Crystal; System; Functional; Remark; Bader atomic charge of the Cu atom taking part in the reaction, at the transition state [e]; Bader atomic charge of the Hf atom taking part in the reaction, at the transition state [e]; Bader atomic charge of the N atom taking part in the reaction, at the transition state [e]
bare (111) face of copper; "reaction Hf(NMe2)4 → Hf(NMe2)3* + NMe2* (Hf(NMe2)4 = tetrakis(dimethylamido)hafnium) at a full inhibitor layer of methanethiol (bound by MeSH → CH3S* + ½ H2; 6.1 per nm²), less one molecule per cell,, 1.48 nm² cell"; r2SCAN+rVV10; the inhibitors move aside, over an unknown barrier; 0.15; 2.38; -1.13